DFT results

orthorhombic As2Ga3P in Imm2 by HSE06 → theoretical VBM–CBM gap 1.9 eV
trigonal B2NP in P3m1 by PBEsol (remark: doubtful: the gap is so narrow that the bands may be crossed or inverted) → theoretical VBM–CBM gap 0.1 eV